[PET-OMAD-S (machine-learned potential)] Hf₃S₂SeTe₃ (Cm), scandium substituting for hafnium (Sc_Hf) (next to 2 S, 1 Se and 3 Te), 1 in 9 (remark: doubtful: it includes the strain energy of another functional's geometry): substitutional energy = -0.51 eV
[r2SCAN meta-GGA] Sn₃PtSr₃ (P-1), germanium substituting for tin (Ge_Sn) (next to 1 Pt and 1 Sn), 1 in 12: substitutional energy = 0.21 eV
[PET-OMat-S (machine-learned potential)] Cu₂AsO₄ (I4₁/amd), phosphorus substituting for arsenic (P_As), 1 in 4 (remark: doubtful: it relaxed to a cell whose proportions differ from the given one's by over 8%): substitutional energy = -3.46 eV
[DFT-LDA] Al₂CuIr (Cmme), silicon substituting for aluminum (Si_Al) (12-fold site), 1 in 24 (remark: doubtful: it includes the strain energy of another functional's geometry): substitutional energy = 0.77 eV
[DFT (PBEsol)] Ni₅Pt₃Ge₃Si₅ (Cm), ruthenium substituting for nickel (Ru_Ni) (next to 3 Ge, 3 Ni, 1 Pt and 3 Si), 1 in 10: substitutional energy = -0.13 eV
[PET-OMAD-S (machine-learned potential)] Zn₃BaP₃ (Pm-3n), indium substituting for zinc (In_Zn), 1 in 12: substitutional energy = 0.26 eV
[DFT-LDA] Al (P31m), mercury at a substitutional site (Hg_Al) (site 1 of 4), 1 in 54 (remark: doubtful: it includes the strain energy of another functional's geometry): substitutional energy = 0.27 eV
[DFT (PBEsol)] rock salt SnSe (Fm-3m), beryllium substituting for tin (Be_Sn), 1 in 27 (remark: doubtful): substitutional energy = 0.75 eV
[DFT (PBEsol)] Hf₅C₃Sn₂ (C2/m), silicon substituting for carbon (Si_C) (site 2 of 2), 1 in 9: substitutional energy = 2.62 eV
[DFT (PBEsol)] HfTa5C6 (C2/m), Ti substituting for Ta (site 3 of 3), 1 in 15: substitutional energy = -0.71 eV
[DFT (PBEsol)] YBaSe₂F (P4/mmm), lanthanum substituting for yttrium (La_Y), 1 in 8: substitutional energy = 0.52 eV
[r2SCAN meta-GGA] Ti₆NO (R-3), fluorine substituting for oxygen (F_O), 1 in 4: substitutional energy = 2.09 eV